Computed values

KNaGa₂O₄ in P1, triclinic by SevenNet-0 (machine-learned potential) → isotropic aggregate V_S 3.241 km s⁻¹, Debye temperature from elastic constants 473.5 K
ordered Na₀.₂₅K₀.₇₅H in Pmmm, orthorhombic by PBE → isotropic aggregate V_S 2.784 km s⁻¹, Debye temperature from elastic constants 332.6 K
BaSrZrSnO6 in P4/nmm by rigid-ion Morse (force field) → isotropic aggregate V_S 3.900 km s⁻¹, Debye temperature from elastic constants 533.5 K
Al3As2Sb in P3m1 by r2SCAN → isotropic aggregate V_S 3.189 km s⁻¹, Debye temperature from elastic constants 360.6 K
Sn₂GeSiO₈ in P1, triclinic by rigid-ion Morse (force field) → isotropic aggregate V_S 4.256 km s⁻¹, Debye temperature from elastic constants 646.1 K
Ga3PSb2 in Imm2 by LDA → isotropic aggregate V_S 2.724 km s⁻¹, Debye temperature from elastic constants 308.5 K
WNb in Cmmm, orthorhombic, at the lattice parameters of WMo by PBE → isotropic aggregate V_S 2.665 km s⁻¹, Debye temperature from elastic constants 354.1 K
Ge in Cmcm, orthorhombic by PBE → isotropic aggregate V_S 2.699 km s⁻¹, Debye temperature from elastic constants 299.8 K; vs experiment: Ge (Fd-3m): transverse speed of sound = 3.26 km/s; Ge (phase not stated): Debye temperature = 374 K (listed as high-temperature value)
ordered Sn₀.₅Si₀.₅O₂ in Pnc2, orthorhombic by PBE → isotropic aggregate V_S 2.727 km s⁻¹, Debye temperature from elastic constants 417.4 K
ScAl₃O₆ in R3̄, rhombohedral by rigid-ion Morse (force field) → isotropic aggregate V_S 5.281 km s⁻¹, Debye temperature from elastic constants 837.8 K
wurtzite BeSe in P63mc by PBEsol → isotropic aggregate V_S 3.500 km s⁻¹, Debye temperature from elastic constants 449.3 K
ordered Si₀.₅Sn₀.₅ in C2/m, monoclinic by r2SCAN → isotropic aggregate V_S 3.054 km s⁻¹, Debye temperature from elastic constants 335.8 K
CuAu-I ordered In₀.₅Ga₀.₅As in P4̄m2, tetragonal by PET-MAD-S 1.6+D3(BJ) (machine-learned potential) → isotropic aggregate V_S 2.413 km s⁻¹, Debye temperature from elastic constants 273.0 K
2H-Si₀.₅Ge₀.₅ by PBE → isotropic aggregate V_S 3.844 km s⁻¹, Debye temperature from elastic constants 450.2 K
CsCl-type RuSi in Pm-3m by PBE → isotropic aggregate V_S 3.524 km s⁻¹, Debye temperature from elastic constants 503.3 K
MnFe₆Co in P4/mmm, tetragonal by PBE → isotropic aggregate V_S 3.405 km s⁻¹, Debye temperature from elastic constants 502.9 K
YScAuGa in P4̄3m, cubic by PET-OMAD-S (machine-learned potential) → isotropic aggregate V_S 1.844 km s⁻¹, Debye temperature from elastic constants 225.7 K
ZnO in P42/mnm by r2SCAN+rVV10 → isotropic aggregate V_S 2.428 km s⁻¹, Debye temperature from elastic constants 354.8 K; vs experiment: ZnO (ZnO structure, P63mc): transverse speed of sound = 2.8 km/s (polycrystal); ZnO (wurtzite, P63mc): Debye temperature = 416 K (extrapolated to 0 K)
Cu₂O in Pn3̄m, cubic by PBEsol (remark: doubtful) → isotropic aggregate V_S 0.947 km s⁻¹, Debye temperature from elastic constants 138.4 K; vs experiment: Debye temperature = 187.8 K (cubic, single crystal, 293 K, from elastic constants, from Hill average of single-crystal elastic constants, ultrasonic pulse)
WO₃ in P4/nmm, tetragonal by r2SCAN → isotropic aggregate V_S 3.760 km s⁻¹, Debye temperature from elastic constants 516.5 K; vs experiment: WO3 (phase not stated): Debye temperature = 380 K (1 to 55 K, calorimetric, heat capacity)
SrSnSe₂ in Fd3̄m, cubic by PET-MAD-S 1.6 (machine-learned potential) → isotropic aggregate V_S 2.376 km s⁻¹, Debye temperature from elastic constants 254.4 K
MoAl in Cmmm, orthorhombic by PBEsol → isotropic aggregate V_S 3.546 km s⁻¹, Debye temperature from elastic constants 478.0 K
In2NAs in P-4m2 by PBEsol → isotropic aggregate V_S 2.045 km s⁻¹, Debye temperature from elastic constants 247.7 K
TaW₂Mo in C2/m, monoclinic, C2/m-type order, 67% pairs of dissimilar atoms by PET-OMat-S (machine-learned potential) → isotropic aggregate V_S 2.488 km s⁻¹, Debye temperature from elastic constants 326.1 K